{"compound": "a-SiCN:H with 39 at.% H (modeled as Si36N22C28H54)", "system": "reaction Si-CH3 + HF → Si-F + CH4 of one molecule with one Si-CH3 bond, at one 1.87 Å bond picked for a low transition state, with the attacked Si bonded to 2 N and 2 C, and the leaving C to 3 H and 1 Si at angles of 110°, 111° and 113° to the bond, in the product", "method": "r²SCAN+rVV10", "remark": "the glass is a bond-switching model", "distance from the attacked Si to the molecule's F [Å]": 1.62}
{"compound": "a-SiO2 (1 OH per 6 Si, Si36O75H6 supercell)", "system": "reaction Si-OH + HF → Si-F + H2O of one molecule with one Si-OH bond, at one 1.61 Å bond picked as typical, with the attacked Si bonded to 4 O, and the leaving O to 1 H and 1 Si at an angle of 119° to the bond, in the product", "method": "r²SCAN+rVV10", "remark": "the glass is a bond-switching model", "distance from the attacked Si to the molecule's F [Å]": 1.58}